tetragonal Hf3Ru2Pd [P4/mmm] was studied in HSE06, where its density of states within about 0.2 eV of the Fermi level equals 0.504 states/eV per atom.
The (101) surface of Mg2La3In [P4/mmm] (14.8 Å film) was studied in HISS, where its density of states within about 0.2 eV of the Fermi level equals 0.791 states/eV per atom.
tetragonal ZrS (zirconium monosulfide) [P4/nmm] was studied in PBEsol, where its density of states within about 0.2 eV of the Fermi level equals 0.588 states/eV per atom and its mean Fermi velocity equals 5.707 10⁵ m/s.
Within mBEEF, the (110) tetragonal TaV2Fe3 surface [P4/mmm] (slab thickness = 9.9 Å) is found to have a density of states within about 0.2 eV of the Fermi level of 0.701 states/eV per atom.
Within r²SCAN, a freestanding sheet of monoclinic MoReS3Se [P2/m] (1-layer) is found to have a density of states within about 0.2 eV of the Fermi level of 0.501 states/eV per atom.
the (100) monoclinic Ti2Pt3Zn surface [C2/m] (slab thickness = 8.2 Å) was studied in r²SCAN, where its density of states within about 0.2 eV of the Fermi level equals 0.524 states/eV per atom, its spin polarisation near the Fermi level equals 20.08 % and its largest spin moment on one atom equals 0.605 μB.
Within LDA, rhombohedral V3Mo3Sb2 [R32] is found to have a density of states within about 0.2 eV of the Fermi level of 0.656 states/eV per atom.
Within r²SCAN, cubic YbHg [Pm-3m] (remark: doubtful) is found to have a density of states within about 0.2 eV of the Fermi level of 2.023 states/eV per atom and a mean Fermi velocity of 2.002 10⁵ m/s.
Within r²SCAN, the (100) surface of Ti4Nb4Rh [I4/mmm] (9.6 Å film) is found to have a density of states within about 0.2 eV of the Fermi level of 1.067 states/eV per atom.
Within AM05, the (110) tetragonal PdAu4Ag4 surface [I4/mmm] (slab thickness = 12.2 Å) is found to have a density of states within about 0.2 eV of the Fermi level of 0.255 states/eV per atom.
the (110) tetragonal Fe3Al5 surface [P4/mmm] (slab thickness = 4.1 Å) was studied in r²SCAN+SOC, where its density of states within about 0.2 eV of the Fermi level equals 0.469 states/eV per atom, its largest spin moment on one atom equals 2.468 μB and its largest orbital moment on one atom, in size equals 0.055 μB.
the (0001) trigonal WCuAl surface [P3112] (slab thickness = 10.6 Å) was studied in r²SCAN+SOC, where its density of states within about 0.2 eV of the Fermi level equals 0.642 states/eV per atom.
Within PBEsol, a (100)-cut slab of CaFeC (roughly 12 angstroms thick, using the ordered phase's crystallographic axes) is found to have a density of states within about 0.2 eV of the Fermi level of 0.569 states/eV per atom.
Within r²SCAN, the (110) tetragonal W5As4 surface [I4/m] (slab thickness = 20.3 Å) is found to have a density of states within about 0.2 eV of the Fermi level of 0.412 states/eV per atom.
the (0001) rhombohedral Mn2Bi3 surface [R-3c] (slab thickness = 8.7 Å) was studied in PBEsol, where its density of states within about 0.2 eV of the Fermi level equals 0.785 states/eV per atom, its spin polarisation near the Fermi level equals -8.48 % and its largest spin moment on one atom equals 3.845 μB.
The (100) surface of Pt5Ge2 [C2/c] (10.7 Å film) was studied in r²SCAN, where its density of states within about 0.2 eV of the Fermi level equals 0.439 states/eV per atom.
the (100) tetragonal Ag3Cu surface [P4/nmm] (slab thickness = 5.7 Å) was studied in PBEsol, where its density of states within about 0.2 eV of the Fermi level equals 0.291 states/eV per atom.
the (010) monoclinic YNb2O6 surface [C2/m] (slab thickness = 5.7 Å) was studied in r²SCAN, where its density of states within about 0.2 eV of the Fermi level equals 0.262 states/eV per atom.
the (100) monoclinic V3Co7 surface [C2/m] (slab thickness = 6.2 Å) was studied in PBEsol (remark: doubtful), where its density of states within about 0.2 eV of the Fermi level equals 0.728 states/eV per atom, its spin polarisation near the Fermi level equals -38.03 % and its largest spin moment on one atom equals 1.100 μB.
the (11-20) hexagonal Mn2IrN surface [P-6m2] (slab thickness = 11.9 Å) was studied in r²SCAN (remark: doubtful: the cells may be in different spin or electronic states, so their differences needn't come from the stated change), where its density of states within about 0.2 eV of the Fermi level equals 0.539 states/eV per atom and its spin polarisation near the Fermi level equals 33.19 %.
A (001) film of AuSn4 (about 10 Å thick, with Ag for the outermost Sn) was studied in r²SCAN, where its density of states within about 0.2 eV of the Fermi level equals 0.434 states/eV per atom.
Within LDA, tetrataenite (FeNi) is found to have a density of states within about 0.2 eV of the Fermi level of 0.663 states/eV per atom, a mean Fermi velocity of 4.340 10⁵ m/s, a spin polarisation near the Fermi level of -24.50 % and a largest spin moment on one atom of 2.443 μB. Measurements on Fe0.5Ni0.5 (alloy, Fm-3m) find an ordered moment of 2.54 μB (single crystal, for Fe, 300 K, disordered, neutron scattering).
Within r²SCAN+SOC, the (10-10) rhombohedral Y4Ag2ZnAl surface [R-3m] (slab thickness = 5.8 Å) is found to have a density of states within about 0.2 eV of the Fermi level of 0.753 states/eV per atom.
Within PBEsol, the (110) tetragonal Ti2VFe surface [P4/mmm] (slab thickness = 8.3 Å) is found to have a density of states within about 0.2 eV of the Fermi level of 1.116 states/eV per atom.